{"compound": "hydrogen-passivated Ge(100)-2×1 surface with a single H on every dimer atom", "system": "surface Ge atom (bonded to 3 Ge, and to C of the adsorbate; level with the adsorbate-free surface's top heavy atom) beside the adsorbed product of the step Ge-H* + ZnEt2 → Ge-Et* + ZnHEt, adsorbed at an areal density of 0.78/nm²", "method": "r2SCAN on r2SCAN+rVV10 geometries", "remark": "the product may have lower forms", "Bader effective charge of germanium in the ground state [e]": 0.39, "Bader charge on Ge in the core-hole state, including the charge of the hole [e]": 0.05}